First-principles data

formula & space group & case & functional & remark & defect formation energy [eV] \\
\hline
Nb6AlSiC4 & P-6m2 & neutral Nb vacancy (site 1 of 3), 48-atom cell, from the pure elements & PBE & - & 3.6 \\
InGaZnO$_{4}$ (IGZO) & R3m & neutral O vacancy (next to 1 Ga and 3 Zn), vs. pure elements, 28 atoms/cell & r²SCAN & - & 4.7 \\
ZnCr2Se4 & Fd-3m & neutral Zn vacancy, 28-atom cell, from the pure elements & r²SCAN & - & 2.3 \\
WMoSSe3 & P3m1 & neutral Se vacancy (site 3 of 3), 24-atom cell, from the pure elements & PBE+D3(BJ) & - & 3.1 \\
SrCuP & P63/mmc & neutral Cu vacancy, 24-atom cell, from the pure elements & PBEsol & - & 0.7 \\
ZnMgSi$_{2}$N$_{4}$ & Pc & neutral N vacancy (site 4 of 4), vs. pure elements, 32 atoms/cell & PBEsol+D3 & doubtful: it includes the strain energy of another functional's geometry & 5.4 \\
CaPd2Si2 & I4/mmm & neutral Si vacancy, 25-atom cell, from the pure elements & PBE & doubtful: it includes the strain energy of another functional's geometry & 1.7 \\
SnO & Pmn21 & neutral O interstitial, under +2.4% of biaxial strain in the (010) plane, 32-atom cell, Sn-rich & LDA & doubtful: it includes the strain energy of another functional's geometry & 1.4 \\